* BN (space group F-43m), vacancy of N, charge 0, spin 1/2, about D2d symmetry, nucleus: B with 3 N at 1.53 to 1.60 Å, with the most spin, mean of 4 alike: PBEsol on HSE06 geometries (remark: the sign means little, as η is near 1) ¹¹B quadrupolar coupling constant C_Q 0.70 MHz
* zinc-blende SiGe (space group F-43m), interstitial B, an ordered alloy, charge 0, spin 1/2, about Cs symmetry, nucleus: B with 2 Si at 1.95 to 1.96 Å and 1 Ge at 1.98 Å, part of the defect, 1.98 Å from the atom with the most spin: DD-PBE0 on HSE06 geometries (remark: this charge is never the stable one) ¹¹B quadrupolar coupling constant C_Q 4.43 MHz, local spin population from Voronoi analysis 0.015 electrons
* 4H-silicon carbide, O incorporated on the C sublattice adjacent to B incorporated on the Si sublattice (OC–BSi), 4H polytype, charge 0, spin 1/2, on the hexagonal site of C and the quasi-cubic site of Si, about Cs symmetry, nucleus: B with 3 C at 1.65 Å, part of the defect and with the most spin: r²SCAN on HSE06 geometries ¹¹B quadrupolar coupling constant C_Q 2.23 MHz, local spin population from Voronoi analysis 0.291 electrons
* β-silicon nitride, N vacancy adjacent to B incorporated on the Si sublattice (VN–BSi), charge -1, spin 1/2, on the N site with 3 Si at a mean 1.73 Å, about Cs symmetry, nucleus: B with 3 N at 1.47 to 1.50 Å, part of the defect, 3.37 Å from the atom with the most spin: r²SCAN on HSE06 geometries (remark: this charge is never the stable one) ¹¹B quadrupolar coupling constant C_Q 3.36 MHz, local spin population from Voronoi analysis 0.010 electrons